LuCsP2O7 (P21/c) by r2SCAN meta-GGA => conduction-band effective mass along the [10−1] axis 0.47 m₀, electron effective mass m_e* along the b direction 0.49 m₀, effective mass m_n* for electrons 6° away from [101] 0.53 m₀
SrLi2Br4 (C2/m) by r2SCAN+rVV10 => electron effective mass at 29° from the normal to the ab plane 0.36 m₀, electron effective mass m_e* along the b direction 0.37 m₀, effective mass m_n* for electrons 6° away from [10−1] 0.41 m₀